{"compound": "Y4Hf3O12", "space_group": "P-1", "system": "Hf on Y's site, site 2i at 0.11 0.13 0.4", "method": "HSE06 hybrid DFT", "transition level above valence band (+1/-1) [eV]": 5.19, "transition level below conduction band (+1/-1) [eV]": 0.92}
{"compound": "orthorhombic Ga2Al2As2O9", "space_group": "#55", "system": "hydrogen interstitial defect (H_{i})", "method": "HSE06 hybrid DFT", "transition level above valence band (+1/-1) [eV]": 3.70, "transition level below conduction band (+1/-1) [eV]": 1.29}
{"compound": "tetragonal InAlSb2", "space_group": "#122", "system": "indium vacancy (VIn)", "method": "r²SCAN+rVV10 with HSE06 band edges", "transition level above valence band (-2/-3) [eV]": 0.65, "transition level below conduction band (-2/-3) [eV]": 0.68}
{"compound": "tetragonal Ga2GeTe", "space_group": "#122", "system": "tellurium self-interstitial (Te_{i})", "method": "r²SCAN+rVV10 with HSE06 band edges", "remark": "further charges may be stable", "transition level above valence band (0/-2) [eV]": 1.03, "transition level below conduction band (0/-2) [eV]": 0.11}